DFT results

crystal & symmetry & theory & result & experiment \\
\hline
TaNbC & P-3m1 & MACE-MPA-0 (machine-learned potential) & C44 81.85 GPa; νH 0.323; speed of sound (longitudinal, polycrystalline) 5.928 km/s; isotropic aggregate VS 3.034 km/s; θD^el 420.7 K & - \\
fcc copper & - & r2SCAN meta-GGA & C44 91.18 GPa; νH 0.341; speed of sound (longitudinal, polycrystalline) 5.075 km/s; isotropic aggregate VS 2.492 km/s; θD^el 369.2 K & C44 = 75.3 GPa (fcc), Poisson's ratio = 0.34 (fcc, 298 K), longitudinal speed of sound = 5010 m/s (298 K, rolled), transverse speed of sound = 2.27 km/s (298 K), Debye temperature = 315 K (fcc) \\
Hg2SeTe & P3m1 & SevenNet-0 (machine-learned potential) & C44 6.81 GPa; νH 0.415; speed of sound (longitudinal, polycrystalline) 2.461 km/s; isotropic aggregate VS 0.937 km/s; θD^el 97.70 K & - \\
Sn2CGe & P-4m2 & PET-OMAD-S (machine-learned potential) & C44 41.81 GPa & - \\
GaAl3Sb4 & P-4m2 & PET-MAD-S 1.6 (machine-learned potential) & C44 34.94 GPa & - \\
Hg4SSe2Te & P3m1 & DFT (PBEsol) & C44 11.00 GPa; νH 0.378; speed of sound (longitudinal, polycrystalline) 2.906 km/s; isotropic aggregate VS 1.288 km/s; θD^el 139.2 K & - \\
MoGeO4 & I-4m2 & PET-OMAD-S (machine-learned potential) & C44 34.58 GPa; νH 0.372; speed of sound (longitudinal, polycrystalline) 6.288 km/s; isotropic aggregate VS 2.837 km/s; θD^el 418.9 K & - \\
wurtzite cadmium telluride & - & DFT (PBEsol) & C44 11.80 GPa; νH 0.351; speed of sound (longitudinal, polycrystalline) 3.217 km/s; isotropic aggregate VS 1.540 km/s; θD^el 158.8 K & CdTe (F-43m): Poisson's ratio = 0.4, Debye temperature = 160 K (calorimetric, limit T to 0 K); CdTe (zincblende, F-43m): longitudinal speed of sound = 3.4 km/s (300 K), transverse speed of sound = 1.7 km/s (300 K) \\
Mo5RuAl2 & P-4m2 & SevenNet-0 (machine-learned potential) & C44 56.71 GPa & - \\
Zn2SnGeO6 & R3 & SevenNet-l3i5 (machine-learned potential) & C44 71.92 GPa; νH 0.307; speed of sound (longitudinal, polycrystalline) 6.665 km/s; isotropic aggregate VS 3.517 km/s; θD^el 528.7 K & - \\
SnSi5 & P3m1 & GFN1-xTB (tight binding) & C44 30.51 GPa; νH 0.297; empirically estimated Vickers hardness 5.388 GPa; speed of sound (longitudinal, polycrystalline) 6.348 km/s; isotropic aggregate VS 3.412 km/s; θD^el 396.6 K & - \\
Pb4S2SeTe & P3m1 & PET-OMat-S (machine-learned potential) & C44 8.29 GPa; νH 0.397; speed of sound (longitudinal, polycrystalline) 2.537 km/s; isotropic aggregate VS 1.047 km/s; θD^el 105.3 K & - \\